Within DFT (r2SCAN), NbMnSi (Pnma) is found to have a worst-axis resistivity scaling figure of merit ρ0 × λ of 32.8 ×10⁻¹⁶ Ω m² and a current spin polarization of -30 %.
La2RhSr (P63/mmc, No. 194) was studied in DFT (r2SCAN), where its worst-axis resistivity scaling figure of merit ρ0 × λ equals 33.3 ×10⁻¹⁶ Ω m² and its current spin polarization equals 0.0 %.